First-principles data

compound  symmetry  system  theory  remark  result
Sc2GaN3  P-3m1  Si substituting for Ga, 1 in 4  PBEsol  -  lattice constant a 3.092 Å; lattice constant c 7.515 Å; mean distance from the doped site to its 6 nearest neighbours 2.017 Å; change in volume per atom -2.117 %
BN  -  substitutional silicon on the boron site (Si(B)) in a sheet, 6.25% Si  HSEsol  doubtful  electron affinity 2.39 eV
In2GaAl2P5  R3m  (11-20) facet, 8.0 Å film  PBEsol  -  ionization potential 5.48 eV
Sn4TeSSe2  -  sheet  LDA  -  electron affinity 3.75 eV